{"formula": "hexagonal ScRbTe2", "sg": "No. 194", "case": "in the RbYTe2 lattice", "xc": "DD-PBE0", "calculated smallest valence-to-conduction band gap at the same k-point [eV]": 2.253}
{"formula": "tetragonal Cd2Be2STe3", "sg": "No. 115", "xc": "PBEsol+D3", "average electron effective mass [m0]": 0.14}
{"formula": "cubic In4Te3N", "sg": "No. 221", "xc": "MS-B86bl", "remark": "doubtful: the cell and its end members may not have kept one structure", "ΔH_mix relative to InTe (Fm-3m) and InN (Fm-3m) [meV per atom]": 467.5}
{"formula": "triclinic Ga2AgLiSe3Te", "sg": "No. 1", "xc": "N12", "remark": "doubtful: it includes the strain energy of another functional's geometry", "E_form [eV/atom]": -0.57}
{"formula": "rhombohedral ZnNiAuLa", "sg": "No. 160", "xc": "PET-OMat-S (machine-learned potential)", "E_form [eV/atom]": -0.50}
{"formula": "tetragonal Sc4La", "sg": "No. 139", "xc": "r2SCAN", "bulk modulus [GPa]": 45}
{"formula": "orthorhombic Pt4VMnMo2", "sg": "No. 65", "xc": "BLYP+SOC", "density of states within about 0.2 eV of the Fermi energy [states/eV per atom]": 0.876, "maximum site-projected spin moment [μ_B]": 2.943, "maximum absolute local orbital moment [μ_B]": 0.029}
{"formula": "rhombohedral NbB3", "sg": "No. 166", "xc": "PBEsol", "elastic stiffness coefficient c33 [GPa]": 404.8, "elastic stiffness coefficient c44 [GPa]": 197.4, "νH": 0.193, "longitudinal wave speed cL in a polycrystal [km/s]": 9.711, "transverse elastic wave velocity in the polycrystal [km/s]": 5.989, "Debye temperature ΘD from the average sound velocity [K]": 920.2}
{"formula": "SrBi2Sc2O7", "sg": "R32", "xc": "r²SCAN+D3(BJ)", "min. optical phonon freq. at Γ (imag. as negative) [cm⁻¹]": -48.74, "relative permittivity εr (electronic contribution, averaged over directions)": 3.638, "static refractive index n(0) averaged over directions": 1.907, "ne − no": -0.132}
{"formula": "cubic Pt4RuTa", "sg": "No. 216", "xc": "PBEsol", "volumetric mass density [g/cm^3]": 18.59, "mean nearest-neighbour distance [Å]": 2.702, "lattice constant a [Å]": 7.240, "average of the 6 shortest interatomic distances from the Pt site [Å]": 2.560}
{"formula": "monoclinic SnHfSr2O6", "sg": "No. 12", "xc": "PBEsol", "average volume per atom [Å³/atom]": 13.4}
{"formula": "Nb2Se5", "sg": "C2/m", "xc": "PBEsol", "calculated electronic band gap [eV]": 0.00}